First-principles data

S-covered Al(100) at a coverage of 6.3 S atoms/nm², starting from the clean surface, lateral cell area of 1.27 nm² / r²SCAN+rVV10 (remark: a rebuilt layer, which a real surface needn't reach; from a provisional projection) / mean S-Al ICOHP (added S bonded to 3 Al) -4.65 eV / mean S-Al bond order ICOBI (added S bonded to 3 Al) 0.66